Computed values

| compound | symmetry | system | functional | remark | result |
|---|---|---|---|---|---|
| FePt3 | P4/mmm | V substituting for Fe, 1 in 8 | r²SCAN+rVV10 | doubtful | substitution energy -1.02 eV |
| Pt3Sn | No. 194 | (0001) surface, 6.9 Å film | HSE06 hybrid DFT | - | work function 5.21 eV |
| BaFe2B2O7 | No. 155 | - | r2SCAN meta-GGA | not the ground state | lattice constant a 5.147 Å; lattice constant c 25.59 Å |
| ThP2S6 | No. 84 | neutral O_i defect, 36-atom cell | HSE06 hybrid DFT | - | calculated widest gap near the Fermi level 3.562 eV; calculated gap between filled and empty levels 3.562 eV |
| SrMg6Al2 | No. 123 | Y_Sr defect, 1 in 4 | rev-vdW-DF2 | doubtful: it includes the strain energy of another functional's geometry | substitution energy 0.08 eV |
| InGaAl3P5 | R3m | - | r2SCAN meta-GGA | - | hole mass (harmonic mean over directions) 0.361 m_e |
| GaAl3N2As2 | No. 6 | neutral V_N defect (next to 4 Al), 32-atom cell, from the pure elements | PET-OMat-S (machine-learned potential) | - | defect formation energy 3.42 eV |
| ZrTa2Nb3 | No. 123 | (110) surface, 9.3 Å film | r²SCAN+SOC | - | density of states within about 0.2 eV of the Fermi level 1.336 states/eV per atom |
| NaAg2AsO4 | No. 121 | (100) surface, 4.9 Å film | HISS | - | calculated band gap 3.24 eV |
| Sr2AuIn3 | Cm | - | r²SCAN+SOC | doubtful: it includes the strain energy of another functional's geometry | energy of formation -0.67 eV per atom |
| In3Ga2P2Sb3 | No. 5 | Si_Ga defect, 1 in 6 | DFT-LDA | doubtful: it includes the strain energy of another functional's geometry | substitution energy 1.25 eV |
| Ga2Al3As5 | No. 5 | neutral V_Al defect (site 2 of 2), 40-atom cell | r²SCAN+D3(BJ)-ATM | - | net spin moment of the cell 3 μB; largest spin moment on one atom 0.315 μB |
| Sr2H3B5O11 | No. 5 | neutral V_B defect (site 3 of 3), 42-atom cell | AK13 | - | net spin moment of the cell 1 μB; largest spin moment on one atom 0.694 μB |
| Na4In3RhSe8 | R-3m | - | rev-vdW-DF2 | doubtful | hole mass (harmonic mean over directions) 1.005 m_e |
| BiIn2SbTe6 | Pm | - | rVV10 | - | volume 33.9 Å³ per atom |
| Ca2Fe2Ge2N | No. 12 | - | DFT (PBEsol) | - | volume 15.9 Å³ per atom |
| AuAlS2 | No. 15 | (001) surface, 8.8 Å film | r²SCAN+SOC | - | ionization potential 5.80 eV |
| Ba2WAlO6 | No. 139 | - | r2SCAN meta-GGA | - | lattice constant a 5.605 Å; lattice constant c 7.927 Å |
| InVO4 | No. 88 | - | DFT (PBEsol) | - | energy of formation -2.08 eV per atom |
| gamma-TaNO | - | (001) surface, 19.2 Å film | optB88-vdW | doubtful: it includes the strain energy of another functional's geometry | surface energy 1.28 J/m² |
| Mg2Sc2Cu | No. 139 | neutral Mg_i defect, 25-atom cell | r2SCAN meta-GGA | - | largest shift of a host atom 2.437 Å |
| Zr2Sn | No. 194 | - | AM05 | - | density of states within about 0.4 eV of the Fermi level 0.680 states/eV per atom |
| Ba6Zn3InGe4 | No. 5 | - | PET-MAD-S 1.6 (machine-learned potential) | - | transverse speed of sound in a polycrystal 1.893 km/s; elastic Debye temperature 198.0 K |
| CdSnGe2O6 | No. 15 | (010) surface, 10.0 Å film | BLYP | - | calculated smallest direct gap 1.514 eV |
| Ta4SnC2P | No. 187 | (11-20) surface, 4.9 Å film | r2SCAN meta-GGA | - | calculated band gap 0.00 eV |
| TaVSi | No. 129 | - | PET-OMat-S (machine-learned potential) | - | lowest optical phonon at the zone centre (negative if imaginary) 95.83 cm⁻¹ |
| ZrPd2O6 | No. 162 | - | SevenNet-l3i5 (machine-learned potential) | - | energy of formation -1.27 eV per atom |
| Cd4AsSe2I | No. 121 | Cl_Se defect, 1 in 8 | r²SCAN+D3(BJ)-ATM | - | calculated widest gap near the Fermi level 0.833 eV; calculated gap between filled and empty levels 0.000 eV |
| L1₁-ordered PtCu | - | Ti_Pt defect, 1 in 16 | r2SCAN meta-GGA | - | lattice constant a 2.723 Å; lattice constant c 12.72 Å; mean distance from the doped site to its 12 nearest neighbours 2.661 Å; change in volume per atom 0.057 % |
| InGeS3 | P-31m | - | HSE06+D3 | - | lattice constant a 6.281 Å; lattice constant c 6.704 Å; density 4.113 g/cm³; mean distance to the nearest neighbour 2.306 Å; mean spacing of the layers 6.704 Å |
| Ti4CrCN4 | No. 12 | neutral V_N defect (next to 2 Cr and 4 Ti), 30-atom cell | r2SCAN meta-GGA | not the ground state | density of states within about 0.4 eV of the Fermi level 0.371 states/eV per atom; spin polarisation near the Fermi level 4.95 %; net spin moment of the cell 6.206 μB; largest spin moment on one atom 2.510 μB |
| Sc3Pd2Al3Si | P-62m | - | OFR2 | doubtful: it includes the strain energy of another functional's geometry | energy of formation -0.73 eV per atom |